First-principles data

compound & symmetry & case & functional & remark & calculated energy band gap [eV] & lab value \\
\hline
trigonal Zr3Si5C8 & P3m1 & - & HSE06 & - & 1.4 & - \\
monoclinic Ba2MnP2O8 & C2/m & (001) in-plane biaxial strain of -0.8% & PBEsol & - & 0.6 & - \\
monoclinic TaMo2W3Al2 & C2 & (001) in-plane biaxial strain of -1% & PBEsol & - & 0.0 & - \\
rhombohedral MoSi4C5 & R3m & (0001) in-plane biaxial strain of -1% & r2SCAN & - & 0.0 & - \\
tetragonal UAsTe & P4/nmm & (001) biaxial strain, ε∥ = +4.5%, ε⊥ = 0 & HSE06 & - & 0.0 & unstrained UAsTe (UGeTe type, I4/mmm): band gap 0 eV (metallic, no gap) \\
α-hexacelsian (barium aluminosilicate) & - & - & SCAN & - & 5.5 & - \\
triclinic C6H5IN2 & P-1 & - & LDA & - & 1.1 & - \\
trigonal MgTlO6Br & P312 & lattice parameters set to MgTlO6I values & r2SCAN & doubtful: two programs disagree under PBEsol & 0.0 & - \\
HfZrO4 & I41/a & - & WC & - & 4.2 & - \\
triclinic C4H8N10S8 & P-1 & - & RS-DDH & - & 2.2 & - \\
C34H28N4 & C2/m & at 6 GPa & r²SCANh & - & 1.5 & - \\
tetragonal BaSrHf2O6 & P4/mmm & - & PBEsol & - & 3.6 & - \\